First-principles data

Compound; Space group; Theory; Remark; Electron effective mass [electron masses]
La2Cl3I3; P-6, hexagonal; PBEsol; doubtful; 1.73
dicalcium silicate; Fddd, orthorhombic; HSE06; -; 0.46
MgLu2SiO6; R-3, rhombohedral; r²SCAN; -; 0.43
Cu2HgSiSe2S2; Fmm2, orthorhombic; PBEsol; -; 0.10
PbZn4Te2Se3; Cm; rev-vdW-DF2; -; 0.80
BaSrCa2Si2; Pmn2_1, orthorhombic; r²SCAN; -; 0.26
MgHgZn2Te4; Cm, monoclinic; r²SCAN; -; 0.10
Zn3HgS3Se; Amm2; PBEsol; -; 0.10